DFT results

Crystal  Case  Theory  Remark  Result
amorphous InGaZnO4 (cooled at 270 K/ps)  Ga atom (neighbours O at 1.80, 1.84 and 1.85 Å; nearest metal Zn at 2.88 Å; 1.98 Å from the defect) with the most spin in its sphere at an O vacancy (charge +1; the missing O was bonded to 2 Ga and 1 Zn; nearest metals Ga at 1.8 Å, Ga at 2.0 Å, Zn at 2.5 Å, Zn at 3.1 Å and In at 3.3 Å)  LAK on r2SCAN geometries  a learned potential made the glass; this form is never the stable one in HSE06  site-projected s spin magnetisation (PAW sphere) 0.047 electrons; spin-up minus spin-down p occupancy of the atom's PAW sphere 0.064 electrons; local d spin magnetization in the PAW sphere 0.006 electrons
amorphous indium gallium oxide with an atomic In:Ga ratio of 1:5  H atom (no metal; nearest O at 2.12 and 2.59 Å) with the most spin in its sphere at interstitial H (charge 0; as unbonded H; nearest metals Ga at 2.2 Å, Ga at 2.9 Å, Ga at 3.0 Å, Ga at 3.1 Å and Ga at 3.1 Å)  LAK on r2SCAN geometries  a learned potential made the glass; this form is never the stable one in HSE06  site-projected s spin magnetisation (PAW sphere) 0.327 electrons
amorphous gallium zinc oxide with an atomic Ga:Zn ratio of 1:1  Ga atom (neighbours O at 1.84, 1.84, 1.84 and 1.86 Å; nearest metal Zn at 3.08 Å; 4.78 Å from the defect) at an O vacancy holding two H (charge +1; as H2; the missing O was bonded to 2 Ga and 2 Zn; nearest metals Ga at 1.9 Å, Zn at 2.4 Å, Zn at 3.0 Å, Zn at 3.0 Å and Ga at 3.1 Å)  r2SCAN meta-GGA  a learned potential made the glass; this form is never the stable one in HSE06  site-projected s spin magnetisation (PAW sphere) 0.014 electrons; spin-up minus spin-down p occupancy of the atom's PAW sphere 0.009 electrons; local d spin magnetization in the PAW sphere 0.001 electrons
a-InGaZnO (In:Ga:Zn = 2:1:1)  O atom (neighbours Ga at 1.93 Å (which has 4 O), In at 2.16 Å (5 O), In at 2.25 Å (6 O), In at 2.38 Å (4 O); 2.67 Å from the defect) at an O vacancy (charge +1; the missing O was bonded to 3 In and 1 Zn; nearest metals In at 1.4 Å, In at 2.5 Å, In at 2.6 Å, Zn at 2.6 Å and Zn at 3.6 Å)  HSE06 on r2SCAN geometries  a learned potential made the glass; it may ionize in a larger cell; this form is never the stable one in HSE06  site-projected s spin magnetisation (PAW sphere) 0.013 electrons; spin-up minus spin-down p occupancy of the atom's PAW sphere 0.043 electrons
amorphous gallium zinc oxide with an atomic Ga:Zn ratio of 5:1  Ga atom (neighbours O at 1.89, 1.91, 1.94, 2.00 and 2.04 Å; nearest metal Zn at 2.99 Å; 4.45 Å from the defect) at an O vacancy (charge +1; the missing O was bonded to 2 Ga and 1 Zn; nearest metals Ga at 1.6 Å, Zn at 2.0 Å, Ga at 2.5 Å, Ga at 2.8 Å and Ga at 3.2 Å)  HSE06 on r2SCAN geometries  a learned potential made the glass; this form is never the stable one in HSE06  site-projected s spin magnetisation (PAW sphere) 0.005 electrons; spin-up minus spin-down p occupancy of the atom's PAW sphere 0.003 electrons; local d spin magnetization in the PAW sphere 0.001 electrons
a-InGaZnO (In:Ga:Zn = 1:2:1)  H atom (neighbours Ga at 1.60 Å (which has 3 O), Ga at 2.20 Å (3 O), In at 2.23 Å (4 O); nearest O at 2.65 and 2.69 Å) at an O vacancy holding one H (charge 0; as H on metal; the missing O was bonded to 1 In, 2 Ga and 1 Zn; nearest metals Ga at 1.7 Å, In at 1.8 Å, Ga at 2.1 Å, Zn at 2.6 Å and Zn at 3.6 Å)  r2SCAN meta-GGA  a learned potential made the glass; this form is never the stable one in HSE06  site-projected s spin magnetisation (PAW sphere) 0.031 electrons
amorphous In-Ga-Zn oxide (In:Ga:Zn = 2:3:1)  In atom (neighbours O at 2.08, 2.11, 2.18, 2.18 and 2.49 Å; nearest metal Ga at 3.20 Å; 5.49 Å from the defect) at an O vacancy (charge +1; the missing O was bonded to 1 In and 2 Ga; nearest metals Ga at 1.8 Å, In at 2.1 Å, Ga at 2.6 Å, Ga at 3.4 Å and Ga at 3.7 Å)  HSE06 on r2SCAN geometries  a learned potential made the glass; this form is never the stable one in HSE06  site-projected s spin magnetisation (PAW sphere) 0.002 electrons; spin-up minus spin-down p occupancy of the atom's PAW sphere 0.001 electrons; local d spin magnetization in the PAW sphere 0.000 electrons
amorphous In-Ga-Zn oxide (In:Ga:Zn = 2:1:2)  In atom (neighbours O at 2.10, 2.11, 2.11, 2.14 and 2.28 Å; nearest metal Zn at 3.11 Å; 4.27 Å from the defect) at interstitial H (charge 0; as H on metal; nearest metals Zn at 1.7 Å, In at 2.0 Å, Zn at 3.1 Å, In at 3.2 Å and Ga at 3.3 Å)  LAK on r2SCAN geometries  a learned potential made the glass; the structure isn't a minimum in HSE06; this form is never the stable one in HSE06  site-projected s spin magnetisation (PAW sphere) -0.004 electrons; spin-up minus spin-down p occupancy of the atom's PAW sphere -0.003 electrons; local d spin magnetization in the PAW sphere 0.002 electrons